Within DFT-r2SCAN, the (0001) surface of hcp Hf (P63/mmc) (ending in Hf over Hf) is found to have an isotropic surface stress f (tensile positive) of 1.2 N/m.

A (100) slab of BaO6Ta2 (Pmma, No. 51) (a half layer of BaO termination above O) was studied in DFT-r2SCAN, where its isotropic surface stress f (tensile positive) equals 1.0 N/m.

Within DFT-r2SCAN, a (001) slab of Li2O15P2U3 (I4_1/amd, No. 141) (UO2 termination above 2 O, from the bulk band edges) is found to have an electron affinity (EA) of 4.3 eV.

A (01-12) slab of C2MgMnO6 (R-3, No. 148) (a half layer of C2O2 termination above 2 O, from the bulk band edges) was studied in DFT-HSE06, where its ionization potential (IP) equals 7.9 eV.

A random substitutional alloy of Zr0.938Mn0.062O2 (P2_1/c, No. 14) was studied in DFT-r2SCAN, where its average zirconium–oxygen nearest-neighbour (NN) separation equals 2.16 angstrom and its average manganese–oxygen nearest-neighbour (NN) separation equals 2.10 angstrom.

Within r2SCAN+U, a (001) slab of GaMgO4V (Imma, No. 74) (2 O termination above 2 Mg, from the bulk band edges) is found to have an electron affinity (EA) of 3.5 eV.

C_O in As2Ba3O16P4 (C2/c, No. 15) (Wyckoff site 8f, x = 0.16, y = 0.43, z = 0.34, optimal growth conditions for forming this defect) was studied in r2SCAN with HSE06 band edges, where its E_form (E_F at midgap) equals 4.43 eV.

Within DD-RSH-CAM, v_Se in ordered CdSe0.25S0.75 (Pmn2_1, No. 31) (remark: further charges may be stable) is found to have a (2+/0) thermodynamic transition level above the valence band edge of 1.70 eV and a (2+/0) thermodynamic transition level below the conduction band edge of 0.92 eV.

Within r2SCAN with HSE06 band edges, interstitial O in UO3 (Pm-3m) (in equilibrium with the phases into which the crystal would decompose) (remark: The perfect crystal gains by a distortion that a defect or a carrier set off in another calculation, so it is probably unstable at 0 K, and these numbers are for the undistorted form) is found to have an E_form (E_F at midgap) of 1.48 eV.

Within r2SCAN with HSE06 band edges, N on S's site in AgBiSCl2 (Cmcm) is found to have a number of unpaired electrons per defect of charge 0 of 1 and a number of unpaired electrons per defect of charge -1 of 0.00.

Within r2SCAN+rVV10 with HSE06 band edges, Si on Se's site in SiSe2 (I4/mcm) (remark: further charges may be stable) is found to have a number of unpaired electrons per defect of charge 0 of 0.00 and a number of unpaired electrons per defect of charge -1 of 1.

La_Sr in B4O11Sc2Sr2 (P-1, No. 2) (in the growth environment that most promotes this defect) was studied in r2SCAN with HSE06 band edges (remark: further charges may be stable), where its charge-state +1 formation energy (E_F at the VB maximum) equals -3.45 eV.

A (110) slab of ordered Mg0.25Cd0.5Zn0.25Se (I-4, No. 82) (CdZnSe2 termination above Se, from the bulk band edges) was studied in r2SCAN+rVV10, where its electron affinity (EA) equals 4.5 eV.

Within r2SCAN+rVV10 with HSE06 band edges, C_Sb in AlSb is found to have a (0/1−) thermodynamic transition level above the valence band edge of 0.06 eV and a (0/1−) thermodynamic transition level below the conduction band edge of 1.71 eV.

Within r2SCAN with HSE06 band edges, v_Lu in LuNbO4 (P2/c, No. 13) (remark: further charges may be stable) is found to have a number of unpaired electrons per defect of charge +2 of 1, a number of unpaired electrons per defect of charge +1 of 2, a number of unpaired electrons per defect of charge 0 of 1 and a number of unpaired electrons per defect of charge -3 of 0.00.

Within r2SCAN with HSE06 band edges, Ni_Zr in O8Sr2Zr3 (C2/m, No. 12) (4h position, fractional coordinates 0, 0.26, 0.5, optimal growth conditions for forming this defect) (remark: further charges may be stable) is found to have a charge-state -3 formation energy (E_F at the VB maximum) of 11.46 eV and a charge-state -4 formation energy (E_F at the VB maximum) of 16.93 eV.

La_Ca in CaCuP (P6_3/mmc, No. 194) was studied in r2SCAN with HSE06 band edges, where its number of unpaired electrons per defect of charge +1 equals 0.00 and its number of unpaired electrons per defect of charge 0 equals 1.

A (01-12) slab of Ca2O16Zr7 (R-3, No. 148) (O termination above O, O, Zr and Ca, from the bulk band edges) was studied in DFT-HSE06, where its electron affinity (EA) equals 2.6 eV.

Within DFT-HSE06, a (10-1) slab of Fe2O9S2 (C2/m, No. 12) (O termination above FeO2, from the bulk band edges) is found to have an ionization potential (IP) of 8.7 eV.

Within r2SCAN+rVV10 with HSE06 band edges, Li_Sr in P3ScSr3 (P2_1/c, No. 14) (site 4e, (x, y, z) = (0.31, 0.74, 0.79), μ limit with the lowest defect E_form) is found to have a charge-state +3 formation energy (E_F at the VB maximum) of 1.35 eV, a charge-state +2 formation energy (E_F at the VB maximum) of 2.05 eV, a charge-state +1 formation energy (E_F at the VB maximum) of 2.21 eV, a charge-state 0 formation energy (E_F at the VB maximum) of 2.21 eV and a charge-state -1 formation energy (E_F at the VB maximum) of 2.58 eV.

Within r2SCAN+rVV10, a (11-1) slab of AgAsBaS3 (C2/m, No. 12) (a half layer of S termination above As) is found to have an isotropic surface stress f (tensile positive) of -0.1 N/m.

Within DFT-HSE06, a nearest-neighbor v_In–Sn_In pair in c-In2O3 is found to have a net magnetic moment of the defect with charge -2 of 0 Bohr magnetons.

A neutral O vacancy in Sr3ScCrO6 (R-3c) (O-rich) was studied in r2SCAN+U, where its total moment difference (final − initial) equals 0.0 Bohr magnetons.

A (11-1) slab of Li2Se3Sn (Cc, No. 9) (2 Se termination above 2 Li, from the bulk band edges) was studied in r2SCAN+rVV10, where its ionization potential (IP) equals 6.0 eV.

NbPd2Te3 (P2_1/m, No. 11) was studied in r2SCAN+rVV10, where its E_exfol equals 25.2 meV/Å^2, its energy per atom required to isolate a layer from the bulk equals 91 meV/atom, its monolayer DOS at E_F equals 0.30 per eV per atom, its monolayer WF equals 4.92 eV and its layer height h from lowest to highest nucleus equals 4.06 angstrom.

Within DFT-r2SCAN, a (10-12) slab of BaO6Pt2 (P-31m, No. 162) (O termination above Pt) is found to have a work function φ of 5.8 eV.

Sb_Sn in Ag2CdS2Se2Sn (Fmm2, No. 42) was studied in r2SCAN+rVV10 with HSE06 band edges, where its (1+/0) thermodynamic transition level above the valence band edge equals 0.66 eV and its (1+/0) thermodynamic transition level below the conduction band edge equals 0.25 eV.

A (10-13) slab of GeInS3 (P-31m, No. 162) (S termination above S, Ge (out of GeS), S (out of GeS), In, S and S) was studied in r2SCAN+rVV10, where its S surface-atom displacement along the outward normal, referenced to the slab center equals -0.03 angstrom.

N on O's site in α-quartz SiO2 (P3221) (in the growth that favours it most) was studied in r2SCAN with HSE06 band edges, where its charge-state +1 formation energy (E_F at the VB maximum) equals 1.14 eV, its charge-state 0 formation energy (E_F at the VB maximum) equals 2.52 eV and its charge-state -1 formation energy (E_F at the VB maximum) equals 6.31 eV.

Within DFT-r2SCAN, a (100) slab of AsTa2 (Pnnm, No. 58) (a half layer of As termination above TaAs, Ta, Ta, AsTa2, Ta, Ta, AsTa2, Ta, Ta, TaAs and 2 As) is found to have an As surface-atom displacement along the outward normal, referenced to the slab center of 0.07 angstrom.

A (001) slab of Bi2ClErO4 (P4/mmm, No. 123) (a half layer of Cl termination above Bi, from the bulk band edges) was studied in DFT-HSE06 (remark: 4f levels left out), where its ionization potential (IP) equals 7.3 eV.

Within r2SCAN+rVV10, a (001) slab of C20H28N8Na2NiO6 (P-1, No. 2) (N (out of CN) termination above a half layer of H, C (out of CN), a half layer of H, C, N (out of CN), a half layer of H, H, C, N, C (out of CN) and H) is found to have a N surface-atom displacement along the outward normal, referenced to the slab center of -2.71 angstrom.